DFT results

[DFT (PBEsol)] BaLu2Ag3 (P4/mmm): resistivity times mean free path, ρλ (along c) = 26.51 10⁻¹⁶ Ω m²
[r2SCAN meta-GGA] SrCdZnSi2 (I-4m2): resistivity times mean free path, ρλ (along c) = 41.51 10⁻¹⁶ Ω m²
[DFT (PBEsol)] LaTiGaGe2 (#119): resistivity times mean free path, ρλ (along c) = 33.00 10⁻¹⁶ Ω m², Poisson's ratio (Hill average) = 0.292, longitudinal speed of sound in a polycrystal = 4.689 km/s, transverse speed of sound in a polycrystal = 2.542 km/s, elastic Debye temperature = 312.9 K
[r2SCAN meta-GGA] La2Ni3Ga (P-6m2): resistivity times mean free path, ρλ (along c) = 29.13 10⁻¹⁶ Ω m²
[r2SCAN meta-GGA] Ca2AuSn (#123): resistivity times mean free path, ρλ (along c) = 40.77 10⁻¹⁶ Ω m²
[DFT (PBEsol)] TaV5 (#164): resistivity times mean free path, ρλ (along c) = 4.476 10⁻¹⁶ Ω m², Poisson's ratio (Hill average) = 0.391, longitudinal speed of sound in a polycrystal = 5.431 km/s, transverse speed of sound in a polycrystal = 2.300 km/s, elastic Debye temperature = 322.8 K
[r2SCAN meta-GGA] ZnNiP (#139), constrained to the MgNiP lattice: resistivity times mean free path, ρλ (along c) = 25.47 10⁻¹⁶ Ω m²
[DFT (PBEsol)] AuInSn (#131): resistivity times mean free path, ρλ (along c) = 13.77 10⁻¹⁶ Ω m², energy relative to the F-43m structure = -0.85 meV/atom
[r2SCAN meta-GGA] Sc5Te (#123): resistivity times mean free path, ρλ (along c) = 24.68 10⁻¹⁶ Ω m²
[DFT (PBEsol)] TaMo2 (P4/nmm): resistivity times mean free path, ρλ (along c) = 11.65 10⁻¹⁶ Ω m²
[r2SCAN meta-GGA] MgLaIrGe2 (I-4m2): resistivity times mean free path, ρλ (along c) = 21.22 10⁻¹⁶ Ω m²
[r2SCAN meta-GGA] Lu2S (#186): resistivity times mean free path, ρλ (along c) = 27.61 10⁻¹⁶ Ω m²
[r2SCAN meta-GGA] BaTa2P2 (I4/mmm), on the lattice of BaV2P2: resistivity times mean free path, ρλ (along c) = 32.16 10⁻¹⁶ Ω m²
[r2SCAN meta-GGA] La4ZnIn (#123): resistivity times mean free path, ρλ (along c) = 22.06 10⁻¹⁶ Ω m²
[DFT (PBEsol)] HfVSi (#129): resistivity times mean free path, ρλ (along c) = 29.58 10⁻¹⁶ Ω m²
[r2SCAN meta-GGA] BaPtGa3 (I4mm): resistivity times mean free path, ρλ (along c) = 22.30 10⁻¹⁶ Ω m²